DFT results

| compound | system | theory | remark | oxygen-17 quadrupolar coupling C_Q [MHz] |
|---|---|---|---|---|
| a-InGaZnO₄ (low density, 5.24 g/cc) | O atom (bonded to 1 In, 1 Ga and 2 Zn; 2.87 Å from the defect) at an O vacancy (charge +2; the missing O was bonded to 1 In, 1 Ga and 2 Zn; nearest metals In at 2.3 Å, Zn at 2.4 Å, Zn at 2.5 Å, Ga at 2.8 Å and Zn at 3.4 Å) | HSE06 on r²SCAN geometries | such values missed their lab check; a learned potential made the glass | 3.37 |
| amorphous multicomponent oxide with In, Ga and Zn cations in a mole ratio of 2:1:1 | O atom (bonded to 2 In and 1 Ga at 1.84 to 2.18 Å), defect-free, quenched sample 6 | LAK on r²SCAN geometries | such values missed their lab check; a learned potential made the glass | 5.03 |
| amorphous multicomponent oxide with In, Ga and Zn cations in a mole ratio of 2:1:2 | O atom (bonded to 2 In and 1 Ga; 2.89 Å from the defect) at an O vacancy (charge +2; the missing O was bonded to 3 In; nearest metals In at 2.2 Å, In at 2.9 Å, In at 3.0 Å, Zn at 3.1 Å and Ga at 3.6 Å) | HSE06 on r²SCAN geometries | such values missed their lab check; a learned potential made the glass | 5.71 |
| amorphous In-Ga-Zn oxide (In:Ga:Zn = 1:3:2) | O atom (bonded to 2 In and 1 Zn; 3.00 Å from the defect) at an O vacancy (charge +2; the missing O was bonded to 1 In, 1 Ga and 2 Zn; nearest metals In at 2.4 Å, Zn at 2.5 Å, Zn at 2.8 Å, Ga at 3.0 Å and Ga at 3.3 Å) | LAK on r²SCAN geometries | such values missed their lab check; a learned potential made the glass | -4.51 |